Simulation summary

ScRh2Sn (P4/mmm)
functional: LDA
average DOS within approximately ±0.4 eV of the Fermi level: 0.580 states/eV per atom

Ti2AlC MAX phase (P63/mmc), Sb substituting for Al, 1 in 8
functional: r2SCAN+SOC
average DOS within approximately ±0.4 eV of the Fermi level: 0.359 states/eV per atom